[HSE06] F6MnNaV (No. 149): net magnetic moment = 0.78 μB/atom
[PBEsol] MnFe5Ga4 (P4/mmm): net magnetic moment = 0.42 μB/atom
[r2SCAN] Fe6GeMn (No. 187), [11-20] axis strained by +3.6%, remaining dimensions unchanged: net magnetic moment = 2.48 μB/atom
[HSE06] CoFe10Pd (No. 12): net magnetic moment = 2.60 μB/atom
[PBEsol] AlCo8Ir4TaTi2 (No. 42): net magnetic moment = 0.16 μB/atom
[PBEsol] Cl3CsV (No. 194), (0001) in-plane biaxial strain of +1% (remark: doubtful: the run may have ended in a false, metastable or unconverged electronic or spin state): net magnetic moment = 0.45 μB/atom
[r2SCAN+SOC] Heusler Co2FeIn (Fm-3m): net magnetic moment = 1.37 μB/atom
[HSE06] AlGaNp (No. 191), P6/mmm site ordering, fraction of unlike pairs = 20%: net magnetic moment = 1.38 μB/atom
[optB88-vdW] Cs2NaTiCl6 (Fm-3m): net magnetic moment = 0.10 μB/atom
[HSE12] Ag2AlTi (No. 123): net magnetic moment = 0.34 μB/atom
[PBEsol+SOC] CoNi2Zn (P4/mmm): net magnetic moment = 0.61 μB/atom
[HSE06] Ba5Mn5O13 (No. 83): net magnetic moment = 0.83 μB/atom
[revTPSS] Mn6FeGaO2 (Fm-3m): net magnetic moment = 2.22 μB/atom
[r2SCAN] AsCu5Mn (No. 123), at 20 gigapascals: net magnetic moment = 0.61 μB/atom
[LDA] B2 MnRh, 120° spiral magnetic order: net magnetic moment = 0.00 μB/atom
[LDA] ReS4Sn (No. 12), at 6 gigapascals: net magnetic moment = 0.00 μB/atom
[SCAN] Ga2Mn (No. 123): net magnetic moment = 0.68 μB/atom
[TASK] CoNb2O6 (No. 12): net magnetic moment = 0.33 μB/atom
[r2SCAN] Dy2O2Sb (No. 139): net magnetic moment = 1.97 μB/atom
[HSE06] Al2CrO8Te (No. 65): net magnetic moment = 0.17 μB/atom
[HSE06] CoPt7 (No. 225), (001) in-plane biaxial strain of +1% (remark: doubtful): net magnetic moment = 0.62 μB/atom
[PBEsol] CrRuIrGa (R3m), +1% uniaxial strain along [1-100]: net magnetic moment = 0.00 μB/atom
[PBEsol+SOC] alpha-oxygen (O), at 4.5 gigapascals: net magnetic moment = 1.00 μB/atom
[MS-B86bl] Ge4La2MnNi3 (No. 115): net magnetic moment = 0.35 μB/atom